Relaxed structures from a DFT study of Cu on Al's site at the Al core of the 30° Shockley partial in AlAs (F-43m)

They can include metastable forms and reference structures, such as a clean host or a free molecule. Learned potentials proposed many of the starting structures, and made any amorphous part.

The defect in the perfect supercell (Al287As288Cu, net moment 2 μB), relaxed in r2SCAN:
576
Lattice="20.8685 -19.675 0 20.8685 19.675 0 0 0 16.0646" pbc="T T T"
Al 23.186 -16.398 0
As 23.186 -13.938 0.002
Al 18.55 -13.118 -0.001
Al 25.505 -13.119 0.004
As 18.55 -10.658 0.001
As 25.503 -10.66 0.007
Al 13.913 -9.838 -0.001
Al 20.869 -9.837 0.003
Al 27.822 -9.841 0.011
As 13.913 -7.379 0
As 20.871 -7.377 0.003
As 27.819 -7.384 0.013
Al 16.232 -6.558 0.002
Al 23.191 -6.558 0.005
Al 30.147 -6.577 0.016
As 9.275 -4.1 -0.001
As 16.232 -4.098 0.002
As 23.19 -4.099 0.003
As 30.148 -4.115 -0.001
Al 11.594 -3.279 0.001
Al 18.551 -3.278 0.003
Al 25.51 -3.281 0.002
As 4.637 -0.822 -0.002
As 11.594 -0.82 0.002
As 18.55 -0.818 0.003
As 25.508 -0.821 0.001
Al 6.955 -0.002 0.001
Al 13.912 0.001 0.003
Al 20.869 0.001 0.002
As 6.955 2.457 0.002
As 13.912 2.461 0.004
As 20.868 2.461 0.001
Al 9.273 3.275 0.005
Al 16.23 3.284 0.003
Al 23.187 3.279 -0.001
As 9.272 5.733 0.008
As 16.227 5.744 0.002
As 23.186 5.739 -0.002
Al 11.59 6.55 0.011
Al 18.547 6.562 0
As 11.586 9.004 0.019
Al 13.894 9.847 0.015
Al 19.708 -16.397 2.006
As 19.709 -13.938 2.008
As 26.663 -13.94 2.013
Al 15.072 -13.118 2.005
Al 22.027 -13.118 2.01
As 15.072 -10.658 2.007
As 22.027 -10.658 2.011
As 28.979 -10.663 2.019
Al 10.434 -9.839 2.005
Al 17.391 -9.838 2.009
Al 24.346 -9.839 2.015
As 10.435 -7.379 2.006
As 17.392 -7.378 2.01
As 24.345 -7.379 2.015
As 31.291 -7.387 2.034
Al 12.754 -6.559 2.008
Al 19.711 -6.557 2.011
Al 26.664 -6.56 2.02
Al 33.612 -6.579 2.011
As 5.796 -4.101 2.005
As 12.754 -4.099 2.009
As 19.71 -4.098 2.011
As 26.668 -4.101 2.011
As 33.621 -4.116 1.997
Al 8.115 -3.281 2.007
Al 15.072 -3.279 2.01
Al 22.03 -3.279 2.011
Al 28.99 -3.286 2.005
Al 35.935 -3.287 1.994
As 1.157 -0.822 2.004
As 8.115 -0.822 2.009
As 15.072 -0.819 2.011
As 22.029 -0.819 2.01
As 28.987 -0.826 2.004
As 35.939 -0.826 2
Al 3.476 -0.003 2.006
Al 10.434 -0.002 2.01
Al 17.39 0.002 2.011
Al 24.348 -0.001 2.008
Al 31.309 -0.02 1.992
Al 38.257 -0.003 2.001
As 31.307 2.445 1.997
As 3.477 2.457 2.008
As 10.434 2.457 2.013
As 17.389 2.462 2.011
As 24.347 2.459 2.007
As 38.258 2.457 2.004
Al 5.795 3.276 2.011
Al 12.752 3.276 2.014
Al 19.708 3.281 2.009
Al 26.666 3.277 2.005
Al 33.622 3.274 2.001
As 12.752 5.733 2.018
As 19.707 5.74 2.008
As 26.665 5.737 2.005
As 33.622 5.735 2.004
Al 8.113 6.554 2.016
Al 15.068 6.557 2.013
Al 22.026 6.559 2.006
Al 28.984 6.555 2.003
As 15.067 9.015 2.017
As 22.025 9.018 2.004
As 28.984 9.015 2.004
Al 10.429 9.831 2.023
Al 17.381 9.84 2.003
Al 24.344 9.836 2.004
As 17.36 12.299 1.981
As 24.343 12.296 2.002
Al 19.688 13.116 1.991
Al 26.663 13.115 2.004
As 19.702 15.575 1.997
Al 22.023 16.393 2.001
As 20.868 -17.217 4.014
Al 23.187 -16.397 4.016
As 16.231 -13.937 4.014
As 23.186 -13.938 4.018
Al 18.55 -13.117 4.016
Al 25.505 -13.118 4.021
As 11.594 -10.659 4.013
As 18.55 -10.657 4.017
As 25.504 -10.659 4.023
Al 13.913 -9.838 4.015
Al 20.869 -9.837 4.02
Al 27.822 -9.84 4.026
As 13.914 -7.378 4.016
As 20.869 -7.378 4.021
As 27.82 -7.381 4.029
Al 9.274 -6.56 4.014
Al 16.233 -6.558 4.018
Al 23.188 -6.558 4.024
Al 30.137 -6.562 4.034
As 9.275 -4.1 4.015
As 16.232 -4.098 4.019
As 23.189 -4.099 4.02
As 30.144 -4.102 4.017
As 37.097 -4.1 4.004
Al 4.636 -3.281 4.012
Al 11.594 -3.28 4.017
Al 18.551 -3.277 4.02
Al 25.509 -3.28 4.019
Al 32.463 -3.285 4.002
As 4.637 -0.822 4.014
As 11.594 -0.821 4.019
As 18.55 -0.817 4.02
As 25.508 -0.821 4.016
As 32.464 -0.825 4.006
As 39.418 -0.821 4.01
Al -0.001 -0.001 4.012
Al 6.956 -0.002 4.016
Al 13.913 -0.001 4.02
Al 20.869 0.001 4.019
Al 27.828 -0.004 4.013
Al 34.782 -0.003 4.007
As 6.956 2.457 4.018
As 13.912 2.458 4.022
As 20.868 2.461 4.018
As 27.826 2.456 4.012
As 34.782 2.457 4.01
Al 9.274 3.277 4.021
Al 16.23 3.28 4.02
Al 23.187 3.279 4.016
Al 30.146 3.272 4.006
Al 37.1 3.278 4.012
As 9.274 5.736 4.023
As 16.229 5.739 4.022
As 23.186 5.739 4.015
As 30.145 5.733 4.01
Al 11.592 6.556 4.025
Al 18.547 6.561 4.016
Al 25.505 6.557 4.013
Al 32.463 6.556 4.011
As 11.591 9.014 4.029
As 18.545 9.021 4.012
As 25.505 9.016 4.012
Al 13.909 9.835 4.026
Al 20.864 9.838 4.011
Al 27.824 9.835 4.012
As 13.91 12.291 4.023
As 20.857 12.298 4.001
As 27.824 12.295 4.012
Al 16.224 13.116 4.004
Al 23.18 13.116 4.006
As 23.185 15.575 4.009
Al 18.547 16.394 4.007
Al 19.71 -16.395 6.022
As 19.71 -13.936 6.024
As 26.666 -13.937 6.028
Al 15.073 -13.116 6.022
Al 22.028 -13.116 6.026
As 15.073 -10.657 6.023
As 22.028 -10.657 6.028
As 28.984 -10.658 6.033
Al 10.434 -9.839 6.021
Al 17.392 -9.836 6.026
Al 24.347 -9.838 6.031
As 10.434 -7.379 6.022
As 17.393 -7.377 6.027
As 24.348 -7.378 6.033
As 31.302 -7.379 6.039
Al 12.753 -6.559 6.024
Al 19.712 -6.557 6.03
Al 26.666 -6.559 6.037
Al 33.618 -6.556 6.024
As 5.797 -4.1 6.02
As 12.754 -4.099 6.025
As 19.711 -4.097 6.028
As 26.667 -4.099 6.029
As 33.622 -4.097 6.011
Al 8.116 -3.28 6.023
Al 15.072 -3.278 6.027
Al 22.031 -3.279 6.029
Al 28.986 -3.28 6.025
Al 35.941 -3.279 6.012
As 1.16 -0.82 6.02
As 8.116 -0.821 6.024
As 15.072 -0.819 6.029
As 22.029 -0.819 6.027
As 28.986 -0.821 6.022
As 35.941 -0.819 6.015
Al 3.479 0 6.022
Al 10.434 0 6.026
Al 17.39 0.004 6.029
Al 24.349 -0.001 6.025
Al 31.304 0 6.014
Al 38.26 0 6.018
As 3.479 2.459 6.024
As 10.434 2.459 6.028
As 17.389 2.464 6.031
As 24.348 2.459 6.024
As 31.304 2.459 6.017
As 38.26 2.46 6.02
Al 5.797 3.279 6.026
Al 12.753 3.279 6.03
Al 19.708 3.282 6.026
Al 26.667 3.277 6.021
Al 33.623 3.279 6.018
As 12.752 5.738 6.033
As 19.706 5.742 6.025
As 26.666 5.737 6.021
As 33.622 5.739 6.02
Al 8.116 6.558 6.031
Al 15.07 6.559 6.031
Al 22.026 6.56 6.023
Al 28.985 6.555 6.019
As 15.071 9.017 6.034
As 22.024 9.019 6.02
As 28.984 9.015 6.02
Al 10.434 9.837 6.036
Al 17.388 9.839 6.022
Al 24.344 9.837 6.02
As 17.391 12.298 6.011
As 24.343 12.296 6.015
Al 19.708 13.118 6.015
Al 26.663 13.115 6.019
As 19.71 15.577 6.014
Al 22.028 16.396 6.018
As 20.87 -17.214 8.03
Al 23.189 -16.395 8.032
As 16.233 -13.934 8.03
As 23.189 -13.935 8.034
Al 18.551 -13.115 8.032
Al 25.508 -13.116 8.037
As 11.594 -10.657 8.03
As 18.552 -10.655 8.034
As 25.509 -10.656 8.038
Al 13.913 -9.837 8.031
Al 20.871 -9.836 8.036
Al 27.828 -9.837 8.042
As 13.913 -7.378 8.033
As 20.874 -7.376 8.039
As 27.831 -7.378 8.044
Al 9.274 -6.559 8.03
Al 16.232 -6.557 8.034
Al 23.195 -6.557 8.043
Al 30.151 -6.557 8.05
As 9.275 -4.1 8.031
As 16.232 -4.098 8.035
As 23.191 -4.098 8.038
As 30.147 -4.098 8.033
As 37.104 -4.096 8.018
Al 4.639 -3.279 8.029
Al 11.594 -3.279 8.033
Al 18.551 -3.277 8.036
Al 25.511 -3.28 8.038
Al 32.464 -3.273 8.017
As 4.639 -0.82 8.03
As 11.594 -0.819 8.035
As 18.55 -0.817 8.036
As 25.508 -0.821 8.034
As 32.464 -0.815 8.021
As 39.421 -0.818 8.025
Al 0.002 0.001 8.028
Al 6.957 0 8.033
Al 13.912 0.002 8.036
Al 20.87 0.002 8.035
Al 27.828 -0.002 8.032
Al 34.783 0.003 8.023
As 6.957 2.46 8.034
As 13.912 2.463 8.039
As 20.869 2.461 8.034
As 27.826 2.458 8.03
As 34.782 2.462 8.026
Al 9.276 3.281 8.036
Al 16.229 3.287 8.04
Al 23.188 3.28 8.032
Al 30.144 3.277 8.026
Al 37.101 3.281 8.027
As 9.276 5.74 8.039
As 16.226 5.749 8.045
As 23.186 5.739 8.031
As 30.144 5.737 8.028
Al 11.594 6.562 8.04
Al 18.548 6.562 8.034
Al 25.506 6.558 8.029
Al 32.463 6.558 8.028
As 11.594 9.021 8.044
As 18.546 9.021 8.033
As 25.505 9.017 8.028
Al 13.912 9.844 8.041
Al 20.866 9.839 8.03
Al 27.824 9.835 8.028
As 13.918 12.301 8.022
As 20.87 12.298 8.023
As 27.823 12.295 8.028
Al 16.234 13.12 8.02
Al 23.188 13.117 8.026
As 23.19 15.576 8.026
Al 18.553 16.398 8.023
Al 19.712 -16.393 10.038
As 19.712 -13.934 10.04
As 26.668 -13.934 10.044
Al 15.073 -13.116 10.038
Al 22.031 -13.114 10.042
As 15.073 -10.656 10.04
As 22.032 -10.655 10.044
As 28.99 -10.654 10.049
Al 10.434 -9.838 10.038
Al 17.392 -9.836 10.041
Al 24.352 -9.835 10.047
As 10.434 -7.379 10.039
As 17.392 -7.377 10.043
Al 12.753 -6.558 10.04
Al 19.711 -6.557 10.045
Al 33.643 -6.546 10.037
As 5.797 -4.099 10.037
As 12.754 -4.099 10.041
As 19.711 -4.097 10.044
As 26.673 -4.099 10.047
As 33.628 -4.088 10.017
Al 8.116 -3.279 10.04
Al 15.072 -3.278 10.043
Al 22.03 -3.278 10.045
Al 28.994 -3.283 10.046
Al 35.946 -3.272 10.025
As 1.163 -0.818 10.036
As 8.117 -0.819 10.041
As 15.072 -0.818 10.044
As 22.029 -0.819 10.043
As 28.988 -0.823 10.04
As 35.944 -0.813 10.029
Al 3.481 0.002 10.038
Al 10.435 0.002 10.043
Al 17.39 0.003 10.044
Al 24.349 0 10.042
Al 31.305 -0.001 10.031
Al 38.263 0.004 10.033
As 3.481 2.461 10.04
As 10.436 2.462 10.044
As 17.39 2.464 10.046
As 24.347 2.459 10.04
As 31.305 2.459 10.035
As 38.262 2.463 10.035
Al 5.799 3.281 10.042
Al 12.753 3.285 10.047
Al 19.709 3.282 10.042
Al 26.667 3.278 10.038
Al 33.623 3.28 10.034
As 19.708 5.741 10.042
As 26.666 5.738 10.037
As 33.623 5.739 10.037
Al 8.118 6.562 10.047
Al 22.027 6.56 10.039
Al 28.985 6.556 10.037
As 22.026 9.019 10.038
As 28.984 9.016 10.037
Al 17.386 9.845 10.041
Al 24.345 9.837 10.037
As 17.397 12.302 10.024
As 24.345 12.297 10.036
Al 19.713 13.121 10.031
Al 26.664 13.116 10.037
As 19.715 15.579 10.029
Al 22.032 16.398 10.034
As 24.361 -7.376 10.052
As 31.321 -7.371 10.055
Al 26.686 -6.558 10.058
As 12.752 5.746 10.05
Al 15.065 6.578 10.055
As 15.061 9.046 10.063
Al 10.44 9.846 10.055
As 20.872 -17.212 12.046
Al 23.19 -16.393 12.048
As 16.233 -13.935 12.046
Al 18.552 -13.115 12.048
As 11.594 -10.658 12.046
As 18.552 -10.656 12.049
Al 13.913 -9.838 12.047
As 13.913 -7.378 12.048
Al 9.274 -6.559 12.047
As 9.275 -4.099 12.048
As 37.113 -4.088 12.027
Al 4.638 -3.279 12.046
Al 11.594 -3.279 12.049
Al 32.483 -3.284 12.035
As 4.639 -0.819 12.047
As 25.508 -0.821 12.05
As 32.468 -0.818 12.038
As 39.424 -0.814 12.04
Al 0.004 0.004 12.044
Al 6.958 0.001 12.049
Al 27.828 -0.003 12.048
Al 34.785 0.002 12.038
As 27.826 2.457 12.046
As 34.783 2.462 12.042
Al 23.188 3.28 12.048
Al 30.145 3.275 12.045
Al 37.102 3.28 12.043
As 23.187 5.739 12.047
As 30.144 5.735 12.045
Al 18.548 6.564 12.05
Al 25.506 6.558 12.046
Al 32.463 6.557 12.045
As 18.545 9.023 12.049
As 25.505 9.017 12.045
Al 20.864 9.84 12.046
Al 27.824 9.836 12.045
As 20.864 12.299 12.044
As 27.824 12.296 12.045
Al 16.222 13.129 12.024
Al 23.184 13.117 12.044
As 23.187 15.576 12.044
Al 18.558 16.402 12.036
As 23.191 -13.933 12.05
Al 25.51 -13.114 12.052
As 25.513 -10.653 12.055
Al 20.871 -9.836 12.051
Al 27.834 -9.834 12.059
As 20.872 -7.377 12.052
As 27.861 -7.375 12.07
Al 16.232 -6.558 12.05
Al 23.192 -6.557 12.055
Al 30.205 -6.559 12.09
As 16.232 -4.098 12.051
As 23.191 -4.098 12.052
As 30.16 -4.1 12.053
Al 18.551 -3.277 12.052
Al 25.511 -3.28 12.053
As 11.594 -0.819 12.05
As 18.55 -0.818 12.052
Al 13.913 0.002 12.052
Al 20.869 0.001 12.051
As 6.958 2.461 12.05
As 13.912 2.462 12.053
As 20.869 2.461 12.05
Al 9.277 3.283 12.053
Al 16.23 3.286 12.053
As 9.278 5.744 12.055
As 16.228 5.747 12.056
Al 11.596 6.573 12.059
As 11.594 9.035 12.068
Al 13.897 9.904 12.078
As 13.897 12.377 12.07
Cu 33.633 -6.574 14.047
As 33.645 -4.158 14.006
Al 35.937 -3.287 14.029
As 35.942 -0.82 14.044
Al 31.308 -0.011 14.05
Al 38.262 -0.001 14.049
As 17.372 12.304 14.041
Al 19.695 13.118 14.049
As 19.707 15.577 14.048
Al 19.711 -16.396 14.054
As 19.71 -13.936 14.056
As 26.666 -13.936 14.061
Al 15.072 -13.118 14.054
Al 22.029 -13.116 14.058
As 15.072 -10.658 14.055
As 22.03 -10.657 14.059
As 28.984 -10.658 14.069
Al 10.434 -9.839 14.054
Al 17.391 -9.837 14.057
Al 24.349 -9.837 14.062
Al 31.306 -9.827 14.084
As 10.434 -7.379 14.055
As 17.392 -7.378 14.058
As 24.353 -7.378 14.062
As 31.364 -7.376 14.117
Al 12.753 -6.559 14.056
Al 19.711 -6.557 14.06
Al 26.676 -6.56 14.065
As 5.797 -4.1 14.054
As 12.754 -4.099 14.057
As 19.71 -4.098 14.06
As 26.672 -4.1 14.06
Al 8.116 -3.28 14.056
Al 15.072 -3.278 14.059
Al 22.03 -3.279 14.06
Al 28.994 -3.286 14.058
As 1.16 -0.82 14.053
As 8.116 -0.82 14.057
As 15.072 -0.819 14.059
As 22.029 -0.819 14.059
As 28.988 -0.825 14.055
Al 3.478 -0.001 14.055
Al 10.435 0.001 14.059
Al 17.39 0.003 14.059
Al 24.348 -0.001 14.057
As 3.479 2.459 14.056
As 10.435 2.46 14.06
As 17.39 2.463 14.06
As 24.347 2.459 14.056
As 31.305 2.452 14.052
As 38.26 2.459 14.052
Al 5.798 3.279 14.059
Al 12.753 3.282 14.061
Al 19.709 3.282 14.058
Al 26.666 3.278 14.054
Al 33.623 3.276 14.051
As 12.752 5.742 14.064
As 19.707 5.741 14.057
As 26.665 5.737 14.054
As 33.622 5.736 14.053
Al 8.118 6.557 14.064
Al 15.066 6.573 14.061
Al 22.026 6.559 14.055
Al 28.984 6.556 14.053
As 15.059 9.035 14.067
As 22.025 9.019 14.053
As 28.984 9.016 14.053
Al 17.38 9.846 14.055
Al 24.345 9.837 14.053
As 24.344 12.296 14.052
Al 26.664 13.116 14.053
Al 22.026 16.395 14.051
As 37.087 -4.102 16.046
Al 32.481 -3.338 16.028
As 32.471 -0.855 16.045
As 13.831 12.296 16.041
Al 16.166 13.113 16.028
As 20.868 -17.218 16.062
As 16.231 -13.939 16.062
As 11.594 -10.659 16.062
Al 9.274 -6.559 16.063
Al 4.636 -3.281 16.062
As 39.416 -0.824 16.058
Al 27.828 -0.004 16.061
Al 34.781 -0.011 16.054
As 27.826 2.456 16.062
As 34.781 2.452 16.058
Al 30.145 3.274 16.059
Al 37.099 3.275 16.06
As 30.144 5.734 16.06
Al 25.505 6.557 16.062
Al 32.462 6.556 16.061
As 18.544 9.021 16.061
As 25.505 9.017 16.061
Al 20.863 9.838 16.06
Al 27.824 9.836 16.061
As 20.86 12.297 16.055
As 27.824 12.295 16.061
Al 23.181 13.116 16.059
As 23.185 15.575 16.059
Al 18.54 16.391 16.053
Al 20.866 19.672 16.06
